Calculated properties

We ran r2SCAN meta-GGA on an O atom (bonded to 1 In and 3 Zn; to 1 In and 4 Zn without the defect; 2.29 Å from the defect) at an O vacancy (charge +2; the missing O was bonded to 4 Zn; nearest metals Zn at 1.9 Å, Zn at 1.9 Å, Zn at 2.1 Å, Zn at 2.3 Å and Zn at 3.4 Å) in amorphous In-Zn mixed oxide with a molar In-to-Zn ratio of 1:5 (remark: such values missed their lab check; a learned potential made the glass; includes a lasting rearrangement of the glass; the sign means little, as η is near 1) and found that its ¹⁷O quadrupolar coupling constant C_Q is -2.86 MHz and its EFG asymmetry parameter η is 0.92.